{"formula": "methylated amorphous SiO2 (a model of SiOCH), with 2.8 Si-CH3 and 1.4 OH per nm²", "case": "reaction OH* + benzotriazole → C6H4N3* + H2O, 1.45 nm² cell", "xc": "ωB97M-V//r2SCAN+rVV10", "remark": "r2SCAN+rVV10 missed its lab check on barriers; one patch of a glass that a learned potential made; the slab may have a lower form", "activation barrier from the adsorbed state [eV]": 1.50, "transition-state energy relative to the separated reactants [eV]": 0.56}